First-principles data

With harmonic transition-state theory on RPBE//rev-vdW-DF2, we obtain for Rh(PF3)4* dissociation into Rh(PF3)3* and PF3* on Rh(111) a log10 k_fwd (s⁻¹) at 200 °C of 12.0, a log10 k_fwd (s⁻¹) at 300 °C of 12.1 and a log10 k_fwd (s⁻¹) at 400 °C of 12.2.
Calculations on the elementary step *Al(N(CH3)2)2Cl → *Al(N(CH3)2)Cl + *N(CH3)2 over the Al-terminated Al3Ti (110) facet with harmonic transition-state theory on RPBE//rev-vdW-DF2 yield a log10 k_fwd (s⁻¹) at 200 °C of 4.5, a log10 k_fwd (s⁻¹) at 300 °C of 6.1, a log10 k_fwd (s⁻¹) at 400 °C of 7.2, a log10 of the reverse rate constant in s⁻¹ at 300 °C, per site at unit coverages of 3.9 and a log10 of the reaction probability per incident gas molecule at 300 °C of -2.9.
Calculations on the reaction AlH2Cl* → AlH2* + Cl* on Ru(0001) with harmonic transition-state theory on optB88-vdW//rev-vdW-DF2 (remark: the same calculation in rev-vdW-DF2 missed its lab check on barriers; the saddle is mainly another motion than the bond's breaking) yield a log10 k_fwd (s⁻¹) at 200 °C of 5.2, a log10 k_fwd (s⁻¹) at 300 °C of 6.4, a log10 k_fwd (s⁻¹) at 400 °C of 7.3, a log10 of the reverse rate constant in s⁻¹ at 300 °C, per site at unit coverages of 9.6 and a log10 of the reaction probability per incident gas molecule at 300 °C of 0.0.
Calculations on *CHOH → *HCO + *H on the Co/Si-terminated CoSi(100) facet with harmonic transition-state theory on RPBE//rev-vdW-DF2 yield a log10 k_fwd (s⁻¹) at 200 °C of 10.7, a log10 k_fwd (s⁻¹) at 300 °C of 11.2, a log10 k_fwd (s⁻¹) at 400 °C of 11.5 and a log10 of the reverse rate constant in s⁻¹ at 300 °C, per site at unit coverages of 6.6.
With harmonic transition-state theory on r²SCAN+rVV10//rev-vdW-DF2, we obtain for the decomposition of adsorbed Mo(HI)NI2 to adsorbed MoNI2 and HI over the Mo/N-terminated (001) surface of β-Mo2N (remark: the same calculation in rev-vdW-DF2 missed its lab check on barriers; a lower path, on which other bonds change too, may exist; only an estimate, as no saddle converged) a log10 k_fwd (s⁻¹) at 200 °C of 4.6, a log10 k_fwd (s⁻¹) at 300 °C of 6.0, a log10 k_fwd (s⁻¹) at 400 °C of 7.0 and a log10 of the reverse rate constant in s⁻¹ at 300 °C, per site at unit coverages of 2.9.
Calculations on the reaction Ti(CH3CH(CH2)CH3)(CH3)Cl2* + H* → Ti(CH3)Cl2* + CH3CH(CH3)CH3* on Al-terminated γ-TiAl(110) with harmonic transition-state theory on r²SCAN+rVV10//rev-vdW-DF2 (remark: the same calculation in rev-vdW-DF2 missed its lab check on barriers; a much lower path may exist; the slab's lower magnetic state isn't used) yield a common logarithm of the rate constant of the forward reaction in s⁻¹ per site, at 200 °C and unit coverages of -1.4, a common logarithm of the rate constant of the forward reaction in s⁻¹ per site, at 300 °C and unit coverages of 1.3 and a common logarithm of the rate constant of the forward reaction in s⁻¹ per site, at 400 °C and unit coverages of 3.1.
Calculations on cyclo[CCCCHCH]* → CCHCHCC* on the Al/Ir-terminated (110) surface of IrAl with harmonic transition-state theory on RPBE//rev-vdW-DF2 yield a log10 k_fwd (s⁻¹) at 200 °C of 5.2, a log10 k_fwd (s⁻¹) at 300 °C of 6.6, a log10 k_fwd (s⁻¹) at 400 °C of 7.7 and a log10 of the reverse rate coefficient in s⁻¹ at 300 °C of -2.7.
Calculations on the elementary step *Al(N(CH3)2)(CH3O) → *Al(N(CH3)2) + *CH3O on Al3Ta(110) (Al termination) with harmonic transition-state theory on r²SCAN+rVV10//rev-vdW-DF2 (remark: the same calculation in rev-vdW-DF2 missed its lab check on barriers) yield a log10 k_fwd (s⁻¹) at 200 °C of 4.8, a log10 k_fwd (s⁻¹) at 300 °C of 6.1, a log10 k_fwd (s⁻¹) at 400 °C of 7.0 and a log10 of the reverse rate constant in s⁻¹ at 300 °C, per site at unit coverages of 11.5.
Calculations on SiH2Br2* dissociation to SiHBr2* + H* at the (110) surface of molybdenum with harmonic transition-state theory on r²SCAN+rVV10//rev-vdW-DF2 (remark: the same calculation in rev-vdW-DF2 missed its lab check on barriers; it probably has a faster way to split; the saddle is mainly another motion than the bond's breaking; further bonds break past the saddle) yield a log10 k_fwd (s⁻¹) at 200 °C of 11.3, a log10 k_fwd (s⁻¹) at 300 °C of 11.6, a log10 k_fwd (s⁻¹) at 400 °C of 11.8, a log10 of the reverse rate constant in s⁻¹ at 300 °C, per site at unit coverages of 10.9 and a log10 of the reaction probability per incident gas molecule at 300 °C of 0.0.
With harmonic transition-state theory on RPBE//rev-vdW-DF2, we obtain for dissociation of adsorbed SiCl2I2 into SiCl2I* and I* on Si-terminated t-MoSi2(112) (tetragonal) (remark: an adsorbate has partly split; the reactant is unbound in this method, so this means little) a log10 k_fwd (s⁻¹) at 200 °C of 12.4, a log10 k_fwd (s⁻¹) at 300 °C of 12.4 and a log10 k_fwd (s⁻¹) at 400 °C of 12.4.
With harmonic transition-state theory on r²SCAN+rVV10//rev-vdW-DF2, we obtain for SiH3I(ads) → SiH3(ads) + I(ads) on TiSi(210) (Si termination, b < c < a setting) (remark: the same calculation in rev-vdW-DF2 missed its lab check on barriers; it probably has a faster way to split) a log10 k_fwd (s⁻¹) at 200 °C of 12.3, a log10 k_fwd (s⁻¹) at 300 °C of 12.3, a log10 k_fwd (s⁻¹) at 400 °C of 12.3, a log10 of the reverse rate constant in s⁻¹ at 300 °C, per site at unit coverages of 11.4 and a log10 of the reaction probability per incident gas molecule at 300 °C of 0.0.
Calculations on the reaction TaHCp2* → TaCp2* + H* on Si-terminated TaSi2(10-12) with harmonic transition-state theory on r²SCAN+rVV10//rev-vdW-DF2 (remark: the same calculation in rev-vdW-DF2 missed its lab check on barriers; the barrier may be too low, as DFT didn't follow the whole path; the barrier may be far too high, as the path may not begin at the reactant's lowest pose) yield a log10 k_fwd (s⁻¹) at 200 °C of 4.3, a log10 k_fwd (s⁻¹) at 300 °C of 5.7, a log10 k_fwd (s⁻¹) at 400 °C of 6.8 and a log10 of the reverse rate constant in s⁻¹ at 300 °C, per site at unit coverages of 5.7.
With harmonic transition-state theory on optB88-vdW//rev-vdW-DF2, we obtain for the reaction Al(CH3)* → Al* + CH3* on Al/Ni-terminated NiAl(110) precovered with 12.8 Al per nm² (surface cell area 0.94 nm²) (remark: the same calculation in rev-vdW-DF2 missed its lab check on clean surfaces' barriers) a log10 k_fwd (s⁻¹) at 200 °C of 5.2, a log10 k_fwd (s⁻¹) at 300 °C of 6.4 and a log10 k_fwd (s⁻¹) at 400 °C of 7.2.
With harmonic transition-state theory on RPBE//rev-vdW-DF2, we obtain for the step Ti(N(CH3)2)* → Ti* + N(CH3)2* on the N/Ti-terminated TiN(100) surface (remark: an earlier saddle may be higher) a log10 k_fwd (s⁻¹) at 200 °C of -0.3, a log10 k_fwd (s⁻¹) at 300 °C of 2.0, a log10 k_fwd (s⁻¹) at 400 °C of 3.6 and a log10 of the reverse rate constant in s⁻¹ at 300 °C, per site at unit coverages of 11.3.
With harmonic transition-state theory on optB88-vdW//rev-vdW-DF2, we obtain for CHCC(O)CHC* dissociation into CCHCO* and CHC* on Ir(211) (remark: the same calculation in rev-vdW-DF2 missed its lab check on barriers) a log10 k_fwd (s⁻¹) at 200 °C of 1.6, a log10 k_fwd (s⁻¹) at 300 °C of 3.6, a log10 k_fwd (s⁻¹) at 400 °C of 5.1 and a log10 of the reverse rate constant in s⁻¹ at 300 °C, per site at unit coverages of -2.7.
Calculations on dissociation of adsorbed Si2H6 into 2 adsorbed SiH3 on the Si-terminated CoSi2(111) surface with harmonic transition-state theory on r²SCAN+rVV10//rev-vdW-DF2 (remark: the same calculation in rev-vdW-DF2 missed its lab check on barriers; an adsorbed state has a lower form, perhaps behind a barrier) yield a log10 k_fwd (s⁻¹) at 200 °C of 4.0, a log10 k_fwd (s⁻¹) at 300 °C of 5.3 and a log10 k_fwd (s⁻¹) at 400 °C of 6.2.
With harmonic transition-state theory on RPBE//rev-vdW-DF2, we obtain for dissociation of adsorbed WOI2 into WI2* and O* on Si-terminated t-WSi2(112) (tetragonal) (remark: the surface itself rearranges; the saddle has no imaginary mode on a rigid slab; the barrier may be too low, as DFT didn't follow the whole path) a log10 k_fwd (s⁻¹) at 200 °C of 7.8, a log10 k_fwd (s⁻¹) at 300 °C of 8.6, a log10 k_fwd (s⁻¹) at 400 °C of 9.2 and a log10 of the reverse rate constant in s⁻¹ at 300 °C, per site at unit coverages of 2.9.
Calculations on the reaction SiCl2I(a) → SiCl2(a) + I(a) on δ-Ni2Si(100), Ni termination, b < a < c axis convention with harmonic transition-state theory on optB88-vdW//rev-vdW-DF2 (remark: the same calculation in rev-vdW-DF2 missed its lab check on barriers; a bond is so stretched that an adsorbate may be little more than its pieces) yield a log10 k_fwd (s⁻¹) at 200 °C of 9.8, a log10 k_fwd (s⁻¹) at 300 °C of 10.4 and a log10 k_fwd (s⁻¹) at 400 °C of 10.8.
With harmonic transition-state theory on optB88-vdW//rev-vdW-DF2, we obtain for the reaction Ta((CH3)3CN)(N(CH3)2)3(NH3)* → Ta((CH3)3CN)(N(CH3)2)3* + NH3* on N-terminated ε-TaN(10-11) (remark: the same calculation in rev-vdW-DF2 missed its lab check on barriers) a log10 k_fwd (s⁻¹) at 200 °C of 10.5, a log10 k_fwd (s⁻¹) at 300 °C of 11.0, a log10 k_fwd (s⁻¹) at 400 °C of 11.4 and a log10 of the reverse rate constant in s⁻¹ at 300 °C, per site at unit coverages of -3.7.
With harmonic transition-state theory on optB88-vdW//rev-vdW-DF2, we obtain for the reaction CH3C(CH2)C(CH2)CH2* → CH3C(CH)C(CH2)CH2* + H* on Al-terminated RuAl(100) (remark: the same calculation in rev-vdW-DF2 missed its lab check on barriers) a log10 k_fwd (s⁻¹) at 200 °C of 0.3, a log10 k_fwd (s⁻¹) at 300 °C of 2.6, a log10 k_fwd (s⁻¹) at 400 °C of 4.2 and a log10 of the reverse rate constant in s⁻¹ at 300 °C, per site at unit coverages of 5.0.
Calculations on the reaction Co(CH3CH(CH3)NCHCHNC(CH3)CH3)(iPr-dad)* → Co(iPr-dad)* + CH3CH(CH3)NCHCHNC(CH3)CH3* on Al/Co-terminated CoAl(110) (iPr-dad: 1,4-diisopropyl-1,4-diazabutadiene) with harmonic transition-state theory on rev-vdW-DF2 (remark: this method missed its lab check on barriers; the program warned about an electronic state; the barrier may be far too high, as the path may not begin at the reactant's lowest pose) yield a log10 k_fwd (s⁻¹) at 200 °C of -3.3, a log10 k_fwd (s⁻¹) at 300 °C of -0.5 and a log10 k_fwd (s⁻¹) at 400 °C of 1.5.
With harmonic transition-state theory on r²SCAN+rVV10//rev-vdW-DF2, we obtain for the reaction C2H2* → 2 CH* on Si-terminated Mo3Si(110) (remark: the same calculation in rev-vdW-DF2 missed its lab check on barriers) a log10 k_fwd (s⁻¹) at 200 °C of 2.8, a log10 k_fwd (s⁻¹) at 300 °C of 4.7, a log10 k_fwd (s⁻¹) at 400 °C of 6.0, a log10 of the reverse rate constant in s⁻¹ at 300 °C, per site at unit coverages of 7.6 and a log10 of the reaction probability per incident gas molecule at 300 °C of 0.0.
Calculations on the reaction cyclo[CH2CH2CH2CHCH]* → cyclo[CH2CH2CHCHCH]* + H* on Ni(111) with harmonic transition-state theory on optB88-vdW//rev-vdW-DF2 (remark: the same calculation in rev-vdW-DF2 missed its lab check on barriers) yield a log10 k_fwd (s⁻¹) at 200 °C of 9.4, a log10 k_fwd (s⁻¹) at 300 °C of 10.0, a log10 k_fwd (s⁻¹) at 400 °C of 10.5, a log10 of the reverse rate constant in s⁻¹ at 300 °C, per site at unit coverages of 7.8 and a log10 of the reaction probability per incident gas molecule at 300 °C of 0.0.
Calculations on CH3CCH(ads) → CH2CCH(ads) + H(ads) on Si-terminated IrSi(011) (axes b < a < c) with harmonic transition-state theory on optB88-vdW//rev-vdW-DF2 (remark: the same calculation in rev-vdW-DF2 missed its lab check on barriers) yield a log10 k_fwd (s⁻¹) at 200 °C of 3.4, a log10 k_fwd (s⁻¹) at 300 °C of 5.0, a log10 k_fwd (s⁻¹) at 400 °C of 6.2, a log10 of the reverse rate constant in s⁻¹ at 300 °C, per site at unit coverages of 10.0 and a log10 of the reaction probability per incident gas molecule at 300 °C of 0.0.